When a neutral Te atom on Ge's site in chlorine-covered germanium (001) 2×1 surface (surface supercell of 1.28 nm²) is calculated with r2SCAN+rVV10, the mean Te–host bond length with Te in the top atomic layer is 2.68 Å, the average tellurium–host bond length (tellurium in the second atomic layer) is 2.67 Å, the mean Te–host bond length at a layer-3 site between the dimer rows is 2.74 Å, the ⟨d(Te–host)⟩, layer 4, between dimer rows is 2.75 Å, the average length of the Te–host bonds in the fourth atomic layer, directly beneath a dimer row is 2.71 Å and the mean Te-host bond distance (Te in the 6th atomic layer) is 2.73 Å.